DFT results

## nickel iridium arsenide (NiIrAs) [P4/nmm]
r2SCAN results
formation enthalpy: -0.10 eV per atom

## Na2Ni2O5 [P1]
r2SCAN+U results
formation enthalpy: -1.15 eV per atom

## Y₃Sb₅O₁₂ [I4̄3m]
r2SCAN results
formation enthalpy: -2.41 eV per atom

## InPbBrF₂ [P2₁/m]
r2SCAN+rVV10 results
formation enthalpy: -1.79 eV per atom

## La-Mg-Rh compound La₃MgRh₈ [R3m]
r2SCAN results
formation enthalpy: -0.60 eV per atom

## lithium tantalum sulfide (Li₃TaS₄) [P4̄3m]
r2SCAN+rVV10 results
formation enthalpy: -1.29 eV per atom

## rubidium potassium palladium fluoride (RbK₂PdF₆) [P2₁/c]
r2SCAN results
formation enthalpy: -2.44 eV per atom

## Ag₂AsSe₅ [P1]
r2SCAN+rVV10 results
formation enthalpy: 0.04 eV per atom

## Y-Hf-Ni compound YHfNi [P4/nmm]
r2SCAN results
formation enthalpy: -0.32 eV per atom

## calcium palladium hydride (Ca₂PdH₆) [I4/mmm]
r2SCAN results
formation enthalpy: -0.57 eV per atom

## scandium platinum gallium oxide (Sc₄PtGaO) [Cmcm]
r2SCAN results
formation enthalpy: -1.51 eV per atom

## Pd-Hf-Sn compound Pd₂HfSn [P4/mmm]
r2SCAN results
formation enthalpy: -0.63 eV per atom

## Ca-Pt-Ga compound CaPt₄Ga₆ [P6̄m2]
r2SCAN results
formation enthalpy: -0.76 eV per atom

## cerium indium chloride (Ce₂In₅Cl₁₂) [C2/m]
r2SCAN+U results
formation enthalpy: -1.70 eV per atom

## Cu₉Ti₂O₂₂B₆ [P1̄]
r2SCAN+U results
formation enthalpy: -1.90 eV per atom

## CaRbSbBr₆ [P312]
r2SCAN+rVV10 results
formation enthalpy: -1.50 eV per atom

## NiCu3 [C2/m]
r2SCAN results
formation enthalpy: 0.03 eV per atom

## La3Pt7Au2 [R-3m]
r2SCAN results
formation enthalpy: -0.97 eV per atom

## CoSmAsO [P4/nmm]
r2SCAN results
formation enthalpy: -1.95 eV per atom

## magnesium mercury selenide (MgHgSe₂) [P2₁/m]
r2SCAN+rVV10 results
formation enthalpy: -0.81 eV per atom

## La-Au-Sn compound LaAuSn₂ [P2₁/m]
r2SCAN results
formation enthalpy: -0.70 eV per atom

## La-Pd-Ga compound LaPd₂Ga₂ [I4/mmm]
r2SCAN results
formation enthalpy: -0.84 eV per atom

## Ac₂C₂I [C2/c]
r2SCAN+rVV10 results
formation enthalpy: -0.80 eV per atom

## barium titanium niobium oxide (Ba₈Ti₃Nb₄O₂₄) [P3m1]
r2SCAN results
formation enthalpy: -3.27 eV per atom